First-principles data

Compound  Space group  Theory  Remark  Result
NbMn2Al  Fm-3m  r2SCAN meta-GGA  -  density of states within about 0.2 eV of the Fermi energy 0.556 states/eV per atom; mean Fermi speed 2.983 10⁵ m/s; spin polarisation near the Fermi level 36.30 %; maximum local spin moment 2.634 μ_B
hexagonal Ca<sub>2</sub>H<sub>3</sub>AsO<sub>6</sub>  P-62m  DFT (PBEsol)  doubtful: two programs disagree under PBEsol  theoretical E<sub>g</sub> 0.8 eV